At the r2SCAN+rVV10 level, a (0001) slab of CrPt3 (P63/mmc, no. 194) (11.2 Å film) shows a net spin moment of 0.79 Bohr magnetons per atom. At the r2SCAN+rVV10 level, Li substituting for Si in CsCl-type CoSi (Pm-3m) (1 in 16) (remark: doubtful) shows a substitution energy E_sub of -1.74 eV. According to HSE, the point defect Si_Ga in Hf3Co3Ga (Cmcm, no. 63) (1 in 6) has a density of electronic states g(E) within roughly 0.4 eV on either side of the Fermi level of 0.540 states/eV per atom. According to mBEEF, the point defect Ti_Zr (site 3 of 3) in Zr5C3N2 (C2/m, no. 12) (1 in 15) has a density of electronic states g(E) within roughly 0.4 eV on either side of the Fermi level of 0.229 states/eV per atom.